DFT results

formula & space group & method & result \\
\hline
In₄Mg₄Ca₃ & Immm & DFT-r2SCAN & net spin moment 0.00 μB/atom \\
Ni6SbTe2 & I4mm & r2SCAN+rVV10, from the Fermi surface & average unscreened plasma frequency 3.72 eV \\